Calculated properties

binary-encounter-Bethe (BEB) theory on Hartree-Fock orbitals with an ωB97M-V threshold gives gaseous C4H2 (name: butadiyne) (remark: not checked against measurements) a total ionization cross section at an incident electron energy of 12 eV of 0.531 Å², a total ionization cross section at an incident electron energy of 15 eV of 1.52 Å², a total ionization cross section at an incident electron energy of 20 eV of 3.15 Å², a total ionization cross section at an incident electron energy of 30 eV of 5.52 Å², a total ionization cross section at an incident electron energy of 50 eV of 7.51 Å² and a total ionization cross section at an incident electron energy of 70 eV of 7.90 Å².
binary-encounter-Bethe (BEB) theory on Hartree-Fock orbitals with an ωB97M-V threshold predicts that gaseous TaO2H (name: hydridodioxotantalum) (remark: not checked against measurements; Hartree-Fock's electronic state may differ from DFT's) has a total ionization cross section at an incident electron energy of 12 eV of 0.101 Å², a total ionization cross section at an incident electron energy of 15 eV of 0.795 Å², a total ionization cross section at an incident electron energy of 20 eV of 2.57 Å², a total ionization cross section at an incident electron energy of 30 eV of 4.90 Å², a total ionization cross section at an incident electron energy of 50 eV of 6.85 Å² and a total ionization cross section at an incident electron energy of 70 eV of 7.47 Å².
binary-encounter-Bethe (BEB) theory on Hartree-Fock orbitals with an ωB97M-V threshold predicts that gaseous LaCl2Br (name: bromodichlorolanthanum) (remark: not checked against measurements; Hartree-Fock's electronic state may differ from DFT's) has a total ionization cross section at an incident electron energy of 12 eV of 0.345 Å², a total ionization cross section at an incident electron energy of 15 eV of 2.84 Å², a total ionization cross section at an incident electron energy of 20 eV of 6.77 Å², a total ionization cross section at an incident electron energy of 30 eV of 11.2 Å², a total ionization cross section at an incident electron energy of 50 eV of 14.6 Å² and a total ionization cross section at an incident electron energy of 70 eV of 15.0 Å².
binary-encounter-Bethe (BEB) theory on Hartree-Fock orbitals with an ωB97M-V threshold gives gaseous NbCl5(NH3) (name: amminepentachloroniobium) (remark: not checked against measurements; Hartree-Fock's electronic state may differ from DFT's) a total ionization cross section at an incident electron energy of 12 eV of 0.167 Å², a total ionization cross section at an incident electron energy of 15 eV of 2.14 Å², a total ionization cross section at an incident electron energy of 20 eV of 7.33 Å², a total ionization cross section at an incident electron energy of 30 eV of 14.4 Å², a total ionization cross section at an incident electron energy of 50 eV of 20.2 Å² and a total ionization cross section at an incident electron energy of 70 eV of 21.4 Å².
binary-encounter-Bethe (BEB) theory on Hartree-Fock orbitals with an ωB97M-V threshold predicts that gaseous SiH2(OH)2 (name: dihydroxysilane) (remark: not checked against measurements) has a total ionization cross section at an incident electron energy of 12 eV of 0.0402 Å², a total ionization cross section at an incident electron energy of 15 eV of 0.453 Å², a total ionization cross section at an incident electron energy of 20 eV of 1.75 Å², a total ionization cross section at an incident electron energy of 30 eV of 4.03 Å², a total ionization cross section at an incident electron energy of 50 eV of 6.07 Å² and a total ionization cross section at an incident electron energy of 70 eV of 6.68 Å².
binary-encounter-Bethe (BEB) theory on Hartree-Fock orbitals with an ωB97M-V threshold predicts that gaseous GeCl3(OSiH3) (name: trichloro(siloxy)germane) (remark: not checked against measurements) has a total ionization cross section at an incident electron energy of 12 eV of 0.0964 Å², a total ionization cross section at an incident electron energy of 15 eV of 1.45 Å², a total ionization cross section at an incident electron energy of 20 eV of 5.34 Å², a total ionization cross section at an incident electron energy of 30 eV of 10.9 Å², a total ionization cross section at an incident electron energy of 50 eV of 15.5 Å² and a total ionization cross section at an incident electron energy of 70 eV of 16.4 Å².
binary-encounter-Bethe (BEB) theory on Hartree-Fock orbitals with an ωB97M-V threshold predicts that gaseous TiF4(NMe3) (name: tetrafluoro(trimethylamine)titanium) (remark: not checked against measurements; Hartree-Fock's electronic state may differ from DFT's) has a total ionization cross section at an incident electron energy of 12 eV of 0.126 Å², a total ionization cross section at an incident electron energy of 15 eV of 0.433 Å², a total ionization cross section at an incident electron energy of 20 eV of 2.56 Å², a total ionization cross section at an incident electron energy of 30 eV of 7.68 Å², a total ionization cross section at an incident electron energy of 50 eV of 13.0 Å² and a total ionization cross section at an incident electron energy of 70 eV of 14.9 Å².
binary-encounter-Bethe (BEB) theory on Hartree-Fock orbitals with an ωB97M-V threshold gives gaseous AuF (name: gold monofluoride) (remark: not checked against measurements; its ionization threshold is unsure; Hartree-Fock's electronic state may differ from DFT's) a total ionization cross section at an incident electron energy of 12 eV of 0.0797 Å², a total ionization cross section at an incident electron energy of 15 eV of 0.614 Å², a total ionization cross section at an incident electron energy of 20 eV of 2.07 Å², a total ionization cross section at an incident electron energy of 30 eV of 4.18 Å², a total ionization cross section at an incident electron energy of 50 eV of 6.07 Å² and a total ionization cross section at an incident electron energy of 70 eV of 6.69 Å².